At the r2SCAN level, Ru-99 Mossbauer data on RuCs2Te3O12 (space group R-3m) shows a Ru Mössbauer isomer shift with respect to ruthenium metal of -0.23 mm/s, a Ru quadrupole interaction eQV_zz of -1.19 mm/s, a main component V_zz of the EFG tensor at Ru of -15.4 ×10²¹ V/m² and an EFG asymmetry (Ru) of 0.00.